{"formula": "SiI2CH3 surface species on C54-TiSi2(131) with Si and Ti in the outermost layer (axis lengths a < b < c)", "xc": "rev-vdW-DF2", "remark": "some starts fell apart, so it may be short-lived", "shortest interfacial Si–Ti bond, adsorbate Si to surface Ti [Å]": 2.52, "shortest silicon-silicon bond from adsorbate to surface [Å]": 2.89, "shortest interfacial I–Ti bond, adsorbate I to surface Ti [Å]": 2.72, "C–H bond length in the adsorbate [Å]": 1.10, "C–Si bond length in the adsorbate [Å]": 1.89, "d_max(Si-I) within the adsorbate [Å]": 2.90}